First-principles data

Calculations on orthorhombic intermetallic Fe4Co5Al3 (Imm2) with PET-OMat-S (machine-learned potential) yield a B0 of 202 GPa.